Formula; Case; Functional; Remark; Result
substrate-free Hf0.5Zr0.5O2 film with a thickness of 8 cation layers, cut parallel to the (101) plane of the polar Pca21 crystal; polar axis along c, alternating Hf and Zr planes, 2 OH⁻ adsorbed on the positive surface and 2 H⁺ on the negative surface per 37 Å² cell; r2SCAN+rVV10; "not checked against measurements; it may have no barrier to the lower form; only metastable"; "avg. O bond length (O CN = 2, negative polar face) 2.05 Å; ⟨q_Bader⟩ of O bound to 2 cations at the P− face -1.30 e; avg. O bond length (O CN = 3, negative polar face) 2.13 Å; ⟨q_Bader⟩ of O bound to 3 cations at the P− face -1.31 e; average cation–OH bond length for 2-fold coordinated OH on the negative polar surface 2.24 Å; average Bader charge of OH coordinated to 2 cations on the negatively polarized surface -0.72 e"
substrate-free ZrO2 film with a thickness of 6 cation layers, cut parallel to the (100) plane of the polar Pca21 crystal; bulk P ∥ c, 1×2 cell, adsorbate-free; r2SCAN+rVV10; not checked against measurements; "mean bond length of surface oxygen with 2 cation neighbours 2.02 Å; average Bader charge of 2-fold coordinated surface O -1.27 e; mean bond length of surface oxygen with 3 cation neighbours 2.10 Å; average Bader charge of 3-fold coordinated surface O -1.32 e; mean bond length of surface oxygen with 4 cation neighbours 2.24 Å; average Bader charge of 4-fold coordinated surface O -1.35 e"
substrate-free HfO2 film with a thickness of 6 cation layers, cut parallel to the (100) plane of the polar Pca21 crystal; P ∥ c, 2 H2O(ads) per face, 25 Å² cell; r2SCAN+rVV10; not checked against measurements; "mean bond length of surface oxygen with 2 cation neighbours 2.01 Å; average Bader charge of 2-fold coordinated surface O -1.27 e; mean bond length of surface oxygen with 3 cation neighbours 2.12 Å; average Bader charge of 3-fold coordinated surface O -1.33 e; ⟨M–OH⟩ bond length for surface OH shared by 2 metal centers 2.19 Å; mean net Bader charge of OH bridging 2 cations at the surface -0.70 e"